Simulation summary

With ωB97M-V//ωB97X-D3(BJ), we obtain for the gas-phase dissociation SiHMe2⁺ → SiMe2⁺ + H (remark: not checked against measurements) a dissociation energy at 0 K of 3.85 eV.